DFT results

Task: estimate the PET-OMAD-S (machine-learned potential) result for TaPbS₂ (space group P6₃/mmc).
Answer: volume 21 Å³ per atom

Task: estimate the PBE+U result for Cd₂Ni₂Ta₂O₉ (space group P3̄c1).
Answer: energy of formation -2.3 eV per atom

Task: estimate the r²SCANh result for 51R-SiC (space group R3m) (uniaxial strain ε = -0.75% along [0001]).
Answer: calculated band gap 2.9 eV
When unstrained SiC (21R) is measured, the band gap is 2.85 eV (4 K, indirect, exciton energy gap (exciton binding energy not added)).

Q: What does PBE give for a 2D sheet of Sb₂Te₃ (biaxial in-plane strain ε = -1.5%)?
A: The calculated smallest direct gap is 0.987 eV.

Task: estimate the LDA result for a 2D sheet of MoTe₂ (biaxial in-plane strain ε = -0.5%).
Answer: electron affinity 3.9 eV

Task: estimate the PET-OMAD-S (machine-learned potential) result for Mo₆GaBi (space group Pm3̄).
Answer: bulk modulus 223 GPa

Q: What does PBE give for Sr₂OS (space group R3̄m)?
A: The lowest optical phonon at the zone centre (negative if imaginary) is 95.74 cm⁻¹ and the mean electronic relative permittivity is 4.451.

Task: estimate the r2SCAN result for ordered Hf₀.₂₅Zr₀.₇₅O₂ (space group C2/c) (remark: doubtful: it includes the strain energy of another functional's geometry).
Answer: energy relative to the P-4m2 order -0.396 meV/atom